{"formula": "CoPt3", "sg": "P4/mmm, No. 123", "xc": "DFT-PBEsol", "ΔH_f [eV atom⁻¹]": -0.06}
{"formula": "MgZr3Pt2PdAl2", "sg": "Amm2, No. 38", "xc": "r²SCAN+SOC", "ΔH_f [eV atom⁻¹]": -0.93}